Computed values

| compound | space group | case | method | result |
|---|---|---|---|---|
| monoclinic NaY2AgSe4 | P2/m | P = 4 GPa | HSE | calculated smallest direct gap 2.743 eV |
| Cs2PdH3Cl | Amm2 | - | LC-ωPBE | calculated smallest direct gap 8.501 eV; shear modulus (Hill average) 7.06 GPa; Young's modulus (Hill average) 16.55 GPa; Poisson's ratio (Hill average) 0.172; longitudinal speed of sound in a polycrystal 2.166 km/s; transverse speed of sound in a polycrystal 1.363 km/s |